| compound | system | theory | remark | initial-state In 1s binding-energy shift (relative to its element's mean in the defect-free film) [eV] | initial-state In 1s binding-energy shift (relative to the same atom without the defect) [eV] |
|---|---|---|---|---|---|
| a-InGaZnO (In:Ga:Zn = 3:1:2) | In atom (bonded to 6 O; 3.81 Å from the defect) at an O vacancy (charge +2; the missing O was bonded to 2 In, 1 Ga and 1 Zn; nearest metals In at 1.9 Å, Ga at 2.0 Å, In at 2.6 Å, In at 2.9 Å and Zn at 3.2 Å) | DFT (r2SCAN) | not checked against measurements; a learned potential made the glass; includes a lasting rearrangement of the glass; without the cell's charged background, about 0.2 eV higher per unit of positive charge; with the core hole its sign may differ | 0.25 | 0.04 |
| a-InGaZnO (In:Ga:Zn = 1:3:2) | In atom (bonded to 4 O and 1 H; to 5 O without the defect; 1.96 Å from the defect) at interstitial H (charge -1; as H on metal; nearest metals Zn at 1.8 Å, In at 2.0 Å, Zn at 2.0 Å, Ga at 3.1 Å and Zn at 3.6 Å) | DFT (r2SCAN) | not checked against measurements; a learned potential made the glass; usually not the lowest form at this charge; includes a lasting rearrangement of the glass; without the cell's charged background, about 0.2 eV higher per unit of positive charge; with the core hole its sign may differ | 0.26 | 0.51 |
| a-In-Ga-O (cation ratio In:Ga = 2:1) | In atom (bonded to 5 O; 3.74 Å from the defect) (the higher in shift of 2 such) at an O vacancy holding two H (charge 0; as two H on metals; the missing O was bonded to 2 In and 1 Ga; nearest metals Ga at 1.9 Å, In at 2.0 Å, In at 2.1 Å, In at 3.4 Å and In at 3.8 Å) | DFT (r2SCAN) | not checked against measurements; a learned potential made the glass; the structure isn't a minimum in HSE06; includes a lasting rearrangement of the glass; with the core hole its sign may differ | 0.16 | -0.11 |
| a-InGaZnO (In:Ga:Zn = 2:1:2) | In atom (bonded to 5 O; 2.85 Å from the defect) at interstitial H (charge -1; as a hydroxyl; nearest metals Zn at 2.6 Å, In at 2.6 Å, In at 2.9 Å, In at 2.9 Å and In at 3.0 Å) | DFT (r2SCAN) | not checked against measurements; a learned potential made the glass; it may ionize in a larger cell; metals trap two of the electrons, and in HSE06 such forms are almost never as stable as charge +1; without the cell's charged background, about 0.2 eV higher per unit of positive charge; with the core hole its sign may differ | -0.23 | -0.50 |
| a-In-Zn-O (cation ratio In:Zn = 2:1) | In atom (bonded to 6 O; 3.60 Å from the defect) at an O vacancy (charge 0; the missing O was bonded to 2 In and 1 Zn; nearest metals In at 1.5 Å, In at 1.9 Å, Zn at 2.1 Å, Zn at 3.6 Å and In at 3.6 Å) | DFT (r2SCAN) | not checked against measurements; a learned potential made the glass; includes a lasting rearrangement of the glass; with the core hole its sign may differ | 0.19 | -0.10 |
| a-In-Ga-O (cation ratio In:Ga = 1:5) | In atom (bonded to 5 O; 3.95 Å from the defect) at interstitial H (charge +1; as a hydroxyl; nearest metals Ga at 2.3 Å, Ga at 2.5 Å, In at 2.5 Å, Ga at 2.6 Å and Ga at 3.0 Å) | DFT (r2SCAN) | not checked against measurements; a learned potential made the glass; without the cell's charged background, about 0.2 eV higher per unit of positive charge; with the core hole its sign may differ | -0.17 | -0.05 |
| a-In-Zn-O (cation ratio In:Zn = 5:1) | In atom (bonded to 6 O; 3.07 Å from the defect) at interstitial H (charge +1; as a hydroxyl; nearest metals Zn at 2.5 Å, In at 2.6 Å, In at 2.7 Å, In at 2.9 Å and In at 3.1 Å) | DFT (r2SCAN) | not checked against measurements; a learned potential made the glass; without the cell's charged background, about 0.2 eV higher per unit of positive charge; with the core hole its sign may differ | -0.35 | -0.10 |
| amorphous In-Ga-Zn oxide (In:Ga:Zn = 3:2:1) | In atom (bonded to 5 O; 3.67 Å from the defect) at an O vacancy (charge 0; the missing O was bonded to 3 In and 1 Zn; nearest metals In at 1.9 Å, Zn at 1.9 Å, In at 2.1 Å, In at 3.2 Å and Zn at 3.5 Å) | DFT (r2SCAN) | not checked against measurements; a learned potential made the glass; it may ionize in a larger cell; with the core hole its sign may differ | 0.20 | 0.02 |
| amorphous-phase InGaZnO₄ | In atom (bonded to 5 O; 3.66 Å from the defect) at interstitial H (charge -1; as H on metal; nearest metals Zn at 1.6 Å, In at 1.9 Å, Zn at 2.5 Å, Ga at 3.5 Å and Ga at 3.5 Å) | DFT (r2SCAN) | not checked against measurements; a learned potential made the glass; usually not the lowest form at this charge; without the cell's charged background, about 0.2 eV higher per unit of positive charge; with the core hole its sign may differ | 0.11 | 0.08 |
| a-In-Zn-O (cation ratio In:Zn = 1:3) | In atom (bonded to 4 O; 2.50 Å from the defect) at interstitial H (charge -1; as H on metal; nearest metals Zn at 1.7 Å, In at 1.9 Å, Zn at 2.2 Å, In at 2.5 Å and Zn at 2.9 Å) | DFT (r2SCAN) | not checked against measurements; a learned potential made the glass; usually not the lowest form at this charge; without the cell's charged background, about 0.2 eV higher per unit of positive charge; with the core hole its sign may differ | 0.00 | -0.02 |
| a-In-Zn-O (cation ratio In:Zn = 1:1) | In atom (bonded to 5 O; 3.28 Å from the defect) at interstitial H (charge +1; as a hydroxyl; nearest metals Zn at 2.3 Å, Zn at 2.3 Å, Zn at 2.6 Å, Zn at 2.9 Å and In at 3.0 Å) | DFT (r2SCAN) | not checked against measurements; a learned potential made the glass; without the cell's charged background, about 0.2 eV higher per unit of positive charge; with the core hole its sign may differ | -0.01 | 0.01 |
| a-InGaZnO (In:Ga:Zn = 4:2:3) | In atom (bonded to 5 O; to 6 O without the defect; 2.45 Å from the defect) at an O vacancy with one H 2.2 Å away (charge -1; as H on metal; the missing O was bonded to 1 In, 1 Ga and 2 Zn; the metals nearest to the vacant site are Zn at 1.4 Å, Ga at 1.5 Å, Zn at 2.0 Å, In at 2.4 Å and Zn at 3.4 Å) | DFT (r2SCAN) | not checked against measurements; a learned potential made the glass; it may ionize in a larger cell; metals trap two of the electrons, and in HSE06 such forms are almost never as stable as charge +1; without the cell's charged background, about 0.2 eV higher per unit of positive charge; with the core hole its sign may differ | 0.07 | 0.15 |
| a-InGaZnO (In:Ga:Zn = 2:3:1) | In atom (bonded to 5 O; 3.98 Å from the defect) at an O vacancy (charge +2; the missing O was bonded to 1 In and 2 Ga; nearest metals Ga at 2.0 Å, In at 2.0 Å, Ga at 3.0 Å, Ga at 3.1 Å and Ga at 3.5 Å) | DFT (r2SCAN) | not checked against measurements; a learned potential made the glass; without the cell's charged background, about 0.2 eV higher per unit of positive charge; with the core hole its sign may differ | 0.23 | 0.27 |
| a-InGaZnO (In:Ga:Zn = 1:2:1) | In atom (with a share of the trapped electrons; neighbours O at 2.21, 2.26 and 2.31 Å; nearest metal Zn at 2.75 Å; 1.64 Å from the defect) at an O vacancy holding one H (charge -1; as H on metal; the missing O was bonded to 1 In, 1 Ga and 1 Zn; nearest metals In at 1.6 Å, Zn at 1.9 Å, Ga at 2.1 Å, Ga at 3.1 Å and Ga at 3.3 Å) | DFT (r2SCAN) | not checked against measurements; a learned potential made the glass; it may ionize in a larger cell; metals trap two of the electrons, and in HSE06 such forms are almost never as stable as charge +1; includes a lasting rearrangement of the glass; without the cell's charged background, about 0.2 eV higher per unit of positive charge; with the core hole its sign may differ | 0.04 | -0.61 |
| a-InGaZnO (In:Ga:Zn = 5:1:3) | In atom (bonded to 6 O; 2.68 Å from the defect) at interstitial H (charge +1; as a hydroxyl; nearest metals Zn at 2.6 Å, In at 2.6 Å, In at 2.7 Å, In at 2.7 Å and In at 2.8 Å) | DFT (r2SCAN) | not checked against measurements; a learned potential made the glass; without the cell's charged background, about 0.2 eV higher per unit of positive charge; with the core hole its sign may differ | 0.36 | 0.23 |
| a-In-Ga-O (cation ratio In:Ga = 1:1) | In atom (bonded to 5 O; to 6 O without the defect; 1.93 Å from the defect) at an O vacancy with one H 2.6 Å away (charge -1; as H on metal; the missing O was bonded to 2 In and 1 Ga; the metals nearest to the vacant site are Ga at 1.6 Å, In at 1.9 Å, In at 2.0 Å, Ga at 3.6 Å and In at 3.7 Å) | DFT (r2SCAN) | not checked against measurements; a learned potential made the glass; metals trap two of the electrons, and in HSE06 such forms are almost never as stable as charge +1; without the cell's charged background, about 0.2 eV higher per unit of positive charge; with the core hole its sign may differ | 0.01 | 0.52 |